With r²SCAN+rVV10, we obtain for Pm-3m NiAl(110) on R-3m Ge4As2Te7(0001) a minimum distance across the interface d_min of 2.56 Å and an interface dipole Δ of 0.51 eV.

With r²SCAN with HSE06 band edges, we obtain for the ZrNi3–ZnO (0001) interface (remark: this method failed its lab check) an electron barrier height of -0.02 eV and a hole barrier height of 2.52 eV.

Calculations on P-4m2 AlInAs2(100) [zincblende (110)] on P-4m2 AlInP2(100) [zincblende (110)] with r²SCAN+rVV10 with HSE06 band edges (remark: not checked against measurements) yield a valence band offset of AlInAs2 with respect to AlInP2 of 0.58 eV and a conduction band offset of AlInAs2 with respect to AlInP2 of -0.21 eV.

With HSE06+SOC, we obtain for an InxAl1−xSb (x = 0.75)/InxGa1−xSb (x = 0.75) heterostructure, coherently strained to (001)-oriented InSb (remark: a layer has next to no gap) a conduction band offset of In0.75Ga0.25Sb with respect to In0.75Al0.25Sb of -0.356 eV, a valence band offset of In0.75Al0.25Sb with respect to In0.75Ga0.25Sb of -0.117 eV, a computed bandgap of In0.75Al0.25Sb of 0.387 eV and a computed bandgap of In0.75Ga0.25Sb of -0.086 eV.

With r²SCAN, we obtain for the Ti–H-terminated diamond (110) interface an interface energy of 1.27 J m⁻².

With r²SCAN, we obtain for GdB2 on AlN(000-1) an interface energy of 1.60 J m⁻².

With dielectric-dependent PBE0, we obtain for a-Be0.8La0.2O0.67N0.29 deposited on 4H-SiC (remark: a learned potential made the glass) a computed gate dielectric bandgap of 5.141 eV.

Calculations on NiMnSb (111) on top of tetragonal ZrO2 (101) with r²SCAN+rVV10 (remark: this method failed a lab check: work of separation) yield a work of separation per unit area of 1.37 J m⁻².

Calculations on HfMo2 (100) on top of MnS (100) with r²SCAN+rVV10 (remark: this method failed a lab check: work of separation) yield a work of separation per unit area of 3.02 J m⁻².

Calculations on the V3Si–CdZnTe2 (001) interface with r²SCAN with HSE06 band edges (remark: this method failed a lab check: a barrier's change between two contacts on one III–V crystal; this method failed a lab check: a barrier's change between two nitrides or other such compounds on Si or Ge) yield an electron barrier height of 0.71 eV and a hole barrier height of 0.76 eV.

With r²SCAN with hybrid band edges, we obtain for amorphous Sc0.8La0.2O1.09N0.27 on GaN (remark: a learned potential made the glass; this method failed a lab check: barrier for electrons) a conduction band offset (Sc0.8La0.2O1.09N0.27 minus GaN) of 1.27 eV.

Calculations on α-W (110) on top of LuS (100) with r²SCAN+rVV10 yield a work of separation per unit area of 2.41 J m⁻², a minimum distance across the interface d_min of 2.66 Å and a ΔΦ (W relative to LuS) of 2.53 eV.

Calculations on the Pt2Si–O-terminated diamond (111) interface with r²SCAN with HSE06 band edges (remark: this method failed its lab check) yield an electron barrier height of 3.08 eV and a hole barrier height of 2.21 eV.

With r²SCAN+rVV10, we obtain for Ba3V2O8 (01-12) on top of AlAs (110) a work of separation per unit area of 1.27 J m⁻², a minimum distance across the interface d_min of 1.85 Å and an interface dipole Δ of -2.57 eV.

With r²SCAN, we obtain for B substituting for Ge at the interface between GeO2 and the Ge(001) substrate (0.78×10¹⁴ cm⁻²) (remark: includes band bending; an idealized interface; this method failed its lab check) a dopant-induced potential step at the GeO2/Ge interface (positive when GeO2 bands rise relative to Ge) of 0.22 eV.

With r²SCAN+rVV10 with HSE06 band edges, we obtain for a TeO3 (01-12)/PtF4 (010) junction a valence band offset of TeO3 with respect to PtF4 of -1.33 eV and a conduction band offset of TeO3 with respect to PtF4 of -1.49 eV.

With r²SCAN+rVV10, we obtain for the Ga2O3 (0001) (corundum structure)/Cu (001) interface (remark: this method failed a lab check: a work of adhesion's change between two substrates) an interface separation energy of 1.43 J m⁻², a work of adhesion Wad (at most 2γ_metal) of 1.43 J m⁻² and a contact angle of 107 deg.

Calculations on a RbF (100)/tetragonal PbTiO3 (100) junction with r²SCAN+rVV10 with HSE06 band edges yield a valence band offset of RbF with respect to PbTiO3 of -3.64 eV and a conduction band offset of RbF with respect to PbTiO3 of 1.24 eV.

With r²SCAN+rVV10, we obtain for MnF2 (100) on top of CsAu (110) a work of separation per unit area of 0.50 J m⁻², a minimum distance across the interface d_min of 2.72 Å and an interface dipole Δ of 1.81 eV.

With r²SCAN+rVV10 with HSE06 band edges, we obtain for a ferroelectric orthorhombic HfO2 (110)/ThS2 (011) junction a valence band offset of HfO2 with respect to ThS2 of -2.65 eV and a conduction band offset of HfO2 with respect to ThS2 of 1.74 eV.

Calculations on WSi2 (110) on top of PbTi3O7 (001) with r²SCAN+rVV10 yield a minimum distance across the interface d_min of 1.70 Å and an interface dipole Δ of -0.55 eV.

With r²SCAN+rVV10 with HSE06 band edges, we obtain for WSe2 monolayer contacted by Mo (110) (remark: this method failed a lab check: a barrier's change between two contacts, against spectra) an electron barrier height of 0.736 eV and a hole barrier height of 1.014 eV.

Calculations on a-Ga2Zr2O7 deposited on Si with r²SCAN (remark: a learned potential made the glass; this method failed its lab check) yield a dielectric layer mass density of 4.960 g/cc and an insulator's high-frequency relative permittivity ε∞ of 3.834.

With r²SCAN+rVV10, we obtain for Pnma LaLuO3(100) on P42/mnm SnO2(100) a work of separation per unit area of 2.14 J m⁻², a minimum distance across the interface d_min of 2.02 Å and an interface dipole Δ of -1.77 eV.